Simulation summary

Q: What does hybrid DFT (HSE06) give for VTi2O4 (space group Fdd2, No. 43) (temperature: 300)?
A: The HSE06-BTE ratio of four-phonon to total scattering for heat-conducting modes at room temperature is 3.0 % and the phonon mean free path at 50% cumulative lattice thermal conductivity at room temperature (BTE, HSE06) is 37.7 nm.

Q: What does hybrid DFT (HSE06) give for FeMnYO5 (space group Pbam, No. 55) (temperature: 300)?
A: The HSE06-BTE ratio of four-phonon to total scattering for heat-conducting modes at room temperature is 3.8 % and the phonon mean free path at 50% cumulative lattice thermal conductivity at room temperature (BTE, HSE06) is 56.7 nm.

Task: estimate the hybrid DFT (HSE06) result for CuGeAsTe (space group Pmn2_1, No. 31) (temperature: 300).
Answer: HSE06-BTE ratio of four-phonon to total scattering for heat-conducting modes at room temperature 12.3 % and phonon mean free path at 50% cumulative lattice thermal conductivity at room temperature (BTE, HSE06) 104.0 nm

Task: estimate the hybrid DFT (HSE06) result for SnSc2Te4 (space group C2/m, No. 12) (temperature: 300).
Answer: HSE06-BTE ratio of four-phonon to total scattering for heat-conducting modes at room temperature 11.1 % and phonon mean free path at 50% cumulative lattice thermal conductivity at room temperature (BTE, HSE06) 12.9 nm

Task: estimate the hybrid DFT (HSE06) result for Sn2Hg2Sb3P (space group C2, No. 5) (temperature: 300).
Answer: HSE06-BTE ratio of four-phonon to total scattering for heat-conducting modes at room temperature 22.9 % and phonon mean free path at 50% cumulative lattice thermal conductivity at room temperature (BTE, HSE06) 56.8 nm

Task: estimate the hybrid DFT (HSE06) result for Y5CuS4 (space group I4/m) (temperature: 300).
Answer: HSE06-BTE ratio of four-phonon to total scattering for heat-conducting modes at room temperature 8.8 % and phonon mean free path at 50% cumulative lattice thermal conductivity at room temperature (BTE, HSE06) 110.9 nm

Task: estimate the hybrid DFT (HSE06) result for In4CdAs4Se (space group R3m, No. 160) (temperature: 300).
Answer: HSE06-BTE ratio of four-phonon to total scattering for heat-conducting modes at room temperature 16.8 % and phonon mean free path at 50% cumulative lattice thermal conductivity at room temperature (BTE, HSE06) 250.8 nm

Task: estimate the HSE06+D3 result for Sn3Se4 (space group R-3m, No. 166) (temperature: 300).
Answer: HSE06-BTE ratio of four-phonon to total scattering for heat-conducting modes at room temperature 7.2 % and phonon mean free path at 50% cumulative lattice thermal conductivity at room temperature (BTE, HSE06) 12.6 nm

Task: estimate the hybrid DFT (HSE06) result for CuGd3O6 (space group P-1, No. 2) (temperature: 300, grain: 20).
Answer: HSE06-BTE ratio of four-phonon to total scattering for heat-conducting modes at room temperature 16.4 % and phonon mean free path at 50% cumulative lattice thermal conductivity at room temperature (BTE, HSE06) 18.2 nm

Task: estimate the hybrid DFT (HSE06) result for BaCuAsO4F (space group P2_12_12_1, No. 19) (temperature: 300).
Answer: HSE06-BTE ratio of four-phonon to total scattering for heat-conducting modes at room temperature 16.5 % and phonon mean free path at 50% cumulative lattice thermal conductivity at room temperature (BTE, HSE06) 8.8 nm

Q: What does HSE06+D3 give for HfNiBr6 (space group P-31c, No. 163)?
A: The HSE06-BTE ratio of four-phonon to total scattering for heat-conducting modes at room temperature is 7.9 % and the phonon mean free path at 50% cumulative lattice thermal conductivity at room temperature (BTE, HSE06) is 22.0 nm.

Q: What does hybrid DFT (HSE06) give for Cd2MnTe3 (space group Imm2) (temperature: 300)?
A: The HSE06-BTE ratio of four-phonon to total scattering for heat-conducting modes at room temperature is 22.9 % and the phonon mean free path at 50% cumulative lattice thermal conductivity at room temperature (BTE, HSE06) is 269.3 nm.

Task: estimate the hybrid DFT (HSE06) result for MnSr2SbO6 (space group I4/m, No. 87) (temperature: 300).
Answer: HSE06-BTE ratio of four-phonon to total scattering for heat-conducting modes at room temperature 12.8 % and phonon mean free path at 50% cumulative lattice thermal conductivity at room temperature (BTE, HSE06) 13.0 nm

Q: What does hybrid DFT (HSE06) give for sodalite-type Al6Ca4O13 (temperature: 300)?
A: The HSE06-BTE ratio of four-phonon to total scattering for heat-conducting modes at room temperature is 7.0 %.

Q: What does hybrid DFT (HSE06) give for MnPt2Se6 (space group C2/m) (temperature: 300)?
A: The HSE06-BTE ratio of four-phonon to total scattering for heat-conducting modes at room temperature is 11.9 % and the phonon mean free path at 50% cumulative lattice thermal conductivity at room temperature (BTE, HSE06) is 34.9 nm.

Task: estimate the hybrid DFT (HSE06) result for PdMgTe (space group F-43m, No. 216) (temperature: 300).
Answer: HSE06-BTE ratio of four-phonon to total scattering for heat-conducting modes at room temperature 14.2 % and phonon mean free path at 50% cumulative lattice thermal conductivity at room temperature (BTE, HSE06) 35.6 nm

Q: What does hybrid DFT (HSE06) give for calcite-type VBO3 (space group R-3c, No. 167) (temperature: 300)?
A: The HSE06-BTE ratio of four-phonon to total scattering for heat-conducting modes at room temperature is 3.2 % and the phonon mean free path at 50% cumulative lattice thermal conductivity at room temperature (BTE, HSE06) is 45.6 nm.

Q: What does hybrid DFT (HSE06) give for CoLaN3 (space group P2_1/c, No. 14) (temperature: 300)?
A: The HSE06-BTE ratio of four-phonon to total scattering for heat-conducting modes at room temperature is 9.4 % and the phonon mean free path at 50% cumulative lattice thermal conductivity at room temperature (BTE, HSE06) is 16.6 nm.

Task: estimate the HSE06+D3 result for Sn3Te4 (space group R-3m, No. 166).
Answer: HSE06-BTE ratio of four-phonon to total scattering for heat-conducting modes at room temperature 8.1 % and phonon mean free path at 50% cumulative lattice thermal conductivity at room temperature (BTE, HSE06) 18.9 nm

Q: What does hybrid DFT (HSE06) give for V2Si2O7 (space group P-1, No. 2) (temperature: 300)?
A: The HSE06-BTE ratio of four-phonon to total scattering for heat-conducting modes at room temperature is 15.2 % and the phonon mean free path at 50% cumulative lattice thermal conductivity at room temperature (BTE, HSE06) is 20.5 nm.

Task: estimate the hybrid DFT (HSE06) result for CsGdS4 (space group P4/nbm) (temperature: 300).
Answer: HSE06-BTE ratio of four-phonon to total scattering for heat-conducting modes at room temperature 11.0 % and phonon mean free path at 50% cumulative lattice thermal conductivity at room temperature (BTE, HSE06) 15.6 nm

Q: What does hybrid DFT (HSE06) give for Ho2PbO2 (space group Cmcm, No. 63) (temperature: 300)?
A: The HSE06-BTE ratio of four-phonon to total scattering for heat-conducting modes at room temperature is 12.1 % and the phonon mean free path at 50% cumulative lattice thermal conductivity at room temperature (BTE, HSE06) is 9.7 nm.

Q: What does hybrid DFT (HSE06) give for MoLaO3 (space group Pnma, No. 62) (temperature: 300)?
A: The HSE06-BTE ratio of four-phonon to total scattering for heat-conducting modes at room temperature is 6.4 % and the phonon mean free path at 50% cumulative lattice thermal conductivity at room temperature (BTE, HSE06) is 37.9 nm.

Q: What does hybrid DFT (HSE06) give for CuTlF6 (space group R-3, No. 148) (temperature: 300)?
A: The HSE06-BTE ratio of four-phonon to total scattering for heat-conducting modes at room temperature is 15.9 % and the phonon mean free path at 50% cumulative lattice thermal conductivity at room temperature (BTE, HSE06) is 40.9 nm.

Q: What does hybrid DFT (HSE06) give for Tb3GaTe2 (space group C2/m) (temperature: 300)?
A: The HSE06-BTE ratio of four-phonon to total scattering for heat-conducting modes at room temperature is 9.8 % and the phonon mean free path at 50% cumulative lattice thermal conductivity at room temperature (BTE, HSE06) is 32.2 nm.

Q: What does hybrid DFT (HSE06) give for FeMg3O4 (space group C2/m, No. 12) (temperature: 300)?
A: The HSE06-BTE ratio of four-phonon to total scattering for heat-conducting modes at room temperature is 7.2 % and the phonon mean free path at 50% cumulative lattice thermal conductivity at room temperature (BTE, HSE06) is 41.5 nm.

Task: estimate the hybrid DFT (HSE06) result for TiMnO3 (space group R3c, No. 161) (temperature: 300).
Answer: HSE06-BTE ratio of four-phonon to total scattering for heat-conducting modes at room temperature 6.0 % and phonon mean free path at 50% cumulative lattice thermal conductivity at room temperature (BTE, HSE06) 33.9 nm

Q: What does hybrid DFT (HSE06) give for HfPS (space group Immm, No. 71) (temperature: 300)?
A: The HSE06-BTE ratio of four-phonon to total scattering for heat-conducting modes at room temperature is 3.9 % and the phonon mean free path at 50% cumulative lattice thermal conductivity at room temperature (BTE, HSE06) is 70.3 nm.

Q: What does hybrid DFT (HSE06) give for TlDy3Te2 (space group Immm) (temperature: 300)?
A: The HSE06-BTE ratio of four-phonon to total scattering for heat-conducting modes at room temperature is 11.1 % and the phonon mean free path at 50% cumulative lattice thermal conductivity at room temperature (BTE, HSE06) is 33.2 nm.

Task: estimate the hybrid DFT (HSE06) result for Ni3SeO6 (space group R3, No. 146) (temperature: 300, grain: 20).
Answer: HSE06-BTE ratio of four-phonon to total scattering for heat-conducting modes at room temperature 4.8 % and phonon mean free path at 50% cumulative lattice thermal conductivity at room temperature (BTE, HSE06) 53.6 nm

Task: estimate the hybrid DFT (HSE06) result for alpha-Cu3V2O8 (space group P-1) (temperature: 300).
Answer: HSE06-BTE ratio of four-phonon to total scattering for heat-conducting modes at room temperature 10.0 % and phonon mean free path at 50% cumulative lattice thermal conductivity at room temperature (BTE, HSE06) 25.5 nm

Q: What does hybrid DFT (HSE06) give for VTa4CaO12 (space group P1, No. 1) (temperature: 300)?
A: The HSE06-BTE ratio of four-phonon to total scattering for heat-conducting modes at room temperature is 13.3 % and the phonon mean free path at 50% cumulative lattice thermal conductivity at room temperature (BTE, HSE06) is 18.6 nm.